{"compound": "Pca21-phase Hf0.5Zr0.5O2 doped with 6.25% Y and 3.12% Ge (cation-site basis) and containing 1.56% compensating O vacancies (O-site basis)", "system": "stress-free, one quasi-random Zr15Hf14Y2GeO63 cell, uniform polarization reversal with oxygen crossing the cation planes, through Pbcm", "method": "r2SCAN+rVV10", "mean anion displacement between the two polarization states, relative to the cations [Å]": 0.740, "effective charge per anion over the polarization reversal path [e]": -2.02}